According to DFT-r2SCAN, Co substituting for Si at the Σ11 (113)[11̄0] symmetric tilt grain boundary in fluorite CoSi₂ (2.13 solutes per nm² of boundary) has a nearest-neighbor Co-Si distance (shortest) of 2.13 Å, a shortest Co-Co contact of 2.32 Å and a normal expansion relative to the clean grain boundary of -0.03 Å.